At the r2SCAN-D4//PBE0-D3(BJ) level, the gas-phase reaction SnHCl3 → SnHCl2 + Cl shows a BDE_298 of 358.3 kJ mol⁻¹.
At the ωB97M(2)//PBE0-D3(BJ) level, the gas-phase reaction P(SiMe3)3 → P(SiMe3)2 + SiMe3 shows a BDE_298 of 337.7 kJ mol⁻¹.
At the ωB97M-V//PBE0-D3(BJ) level, the gas-phase reaction GaHI2 → GaI2 + H (remark: not checked against measurements) shows a BDE_298 of 299.9 kJ mol⁻¹, a Gibbs free energy of reaction at 298 K and 1 bar of 265 kJ mol⁻¹, a Gibbs free energy of reaction at 500 K and 1 bar of 241 kJ mol⁻¹ and a Gibbs free energy of reaction at 700 K and 1 bar of 217 kJ mol⁻¹.
According to ωB97M-V//PBE0-D3(BJ), the gas-phase reaction GeCl3(NH2) → GeCl3 + NH2 (remark: not checked against measurements) has a BDE_298 of 347.5 kJ mol⁻¹, a Gibbs free energy of reaction at 298 K and 1 bar of 301 kJ mol⁻¹, a Gibbs free energy of reaction at 500 K and 1 bar of 269 kJ mol⁻¹ and a Gibbs free energy of reaction at 700 K and 1 bar of 237 kJ mol⁻¹.
At the ωB97M(2)//PBE0-D3(BJ) level, the gas-phase reaction BH2(OiPr) → BH2 + OiPr (remark: not checked against measurements) shows a BDE_298 of 597.8 kJ mol⁻¹.
At the r2SCAN-D4//PBE0-D3(BJ) level, the gas-phase reaction SeH(SH) → SeH + SH (remark: not checked against measurements) shows a BDE_298 of 233.0 kJ mol⁻¹.
According to ωB97M-V//PBE0-D3(BJ), the gas-phase reaction Ta(NtBu)(NMe2)3 → Ta(NtBu)(NMe2)2 + NMe2 (remark: not checked against measurements) has a BDE_298 of 381.2 kJ mol⁻¹, a Gibbs free energy of reaction at 298 K and 1 bar of 317 kJ mol⁻¹, a Gibbs free energy of reaction at 500 K and 1 bar of 274 kJ mol⁻¹ and a Gibbs free energy of reaction at 700 K and 1 bar of 231 kJ mol⁻¹.
According to CCSD(T)//PBE0-D3(BJ), the gas-phase reaction B(nPr)3 → B(nPr)2 + nPr (remark: not checked against measurements) has a BDE_298 of 413.4 kJ mol⁻¹.
At the ωB97M(2)//PBE0-D3(BJ) level, the gas-phase reaction InCl(OiPr)2 → InCl(OiPr) + OiPr (remark: not checked against measurements) shows a BDE_298 of 305.0 kJ mol⁻¹.
According to r2SCAN-D4//PBE0-D3(BJ), the gas-phase reaction Pt(OAc)2 → Pt(OAc) + OAc (remark: not checked against measurements) has a BDE_298 of 452.3 kJ mol⁻¹.
According to ωB97M(2)//PBE0-D3(BJ), the gas-phase reaction GaH2(SH) → GaH2 + SH (remark: not checked against measurements) has a BDE_298 of 372.6 kJ mol⁻¹.
According to PBE0-D3(BJ), the gas-phase reaction Co(CO)2(NO)(NCMe) → Co(CO)(NO)(NCMe) + CO (NCMe: acetonitrile) (remark: this method missed its lab check; the functionals disagree widely) has a BDE_298 of 125.2 kJ mol⁻¹ and a molar reaction entropy Δ_rS_m at 298 K and 1 bar of 166 J/(mol K).